First-principles data

V3C in No. 63; r2SCAN; elongation of the equilibrium shape 1.01; flatness of the equilibrium shape 1.21; share of the equilibrium shape on its main form of face 15 %; mean surface energy of the equilibrium shape 3.02 J/m²; formation energy of a 5 nm particle -0.148 eV per atom; sphericity of the equilibrium shape 0.96
ordered Rb2Mg0.125Hg0.875F4 in No. 47; r²SCAN0; density 5.13 g/cm³; energy above competing phases 8 meV/atom
ZnPt(CN)4 in No. 132; r2SCAN; formation energy 0.09 eV per atom
Mn5Si3-type Y5Si3; r2SCAN; volume 24.8 Å³ per atom
SiB3 in Imma, Co on Si's site; the study of a defect (r²SCAN, against HSE06's band edges); defect's formation energy in mid-gap, under the growth that favours it 2.79 eV
Zr5NbC5 in No. 12, He_i; r2SCAN; binding energy of one added He atom -2.64 eV; volume that one added He atom takes up 3.0 Å³; change of the cell's net moment with one He atom added 0.00 μB
BaCd2O3 in No. 59; r2SCAN; net magnetic moment 0.00 μB per atom
Zr3Ge in P42/n, (110) surface; r2SCAN; work function 3.37 eV
Cd2SiS4 in No. 121, (100) slab; r2SCAN; surface energy 0.39 J/m²
PdGe in No. 129; r2SCAN; net magnetic moment 0.00 μB per atom
CaCdSiSe4 in No. 40; r²SCAN+rVV10; formation energy -1.08 eV per atom
Pd8Ge2P in No. 12; r2SCAN; density 10.44 g/cm³; energy above competing phases 19 meV/atom; cohesive energy 4.47 eV/atom; states at Fermi level 0.31 per eV per atom
Ni3B in No. 62; r²SCAN+rVV10; formation energy -0.25 eV per atom [observed: formation enthalpy = -88.9 kJ/mol (orthorhombic, 298 K)]
CaTaRh2 in No. 123, (001) slab; r2SCAN; work function 2.07 eV
La2AlGe2 in No. 15; r²SCAN+rVV10; formation energy -0.82 eV per atom
CoZr6Cl15 in No. 229, start: r²SCAN; GW (G0W0 from r²SCAN); computed band gap 2.40 eV
Nb5Sb4 in I4/m; r²SCAN+rVV10; shear modulus 55 GPa; Young's modulus 141 GPa
Ba2ZrO3 in No. 71; r2SCAN; elongation of the equilibrium shape 1.34; flatness of the equilibrium shape 1.27; share of the equilibrium shape on its main form of face 43 %; mean surface energy of the equilibrium shape 0.654 J/m²; formation energy of a 5 nm particle -2.766 eV per atom; sphericity of the equilibrium shape 0.85
CaAg8Cd3Zn12Ga8S32 in No. 1; r²SCANh; net magnetic moment 0.00 μB per atom
Cs2Ba2(CO3)3 in I213; DD-r²SCANH with spin-orbit coupling; excess of the least direct gap over the band gap by DD-r2SCANH 0.03 eV
SrSbS2F in P4/nmm; HSE06+D3; net magnetic moment 0.00 μB per atom
MgGa2GeN4 in I-42m; HSE06; least vertical distance from the electrons' band to the next, near its edge, in HSE06, up to 5 eV 0.99 eV
Hf6C5N in C2/m, anion: N; r2SCAN; energy of hydrolysis to NH3 -1.63 eV per H₂O
Nb2V2C3 in No. 12; r2SCAN; shear modulus 145 GPa; Young's modulus 362 GPa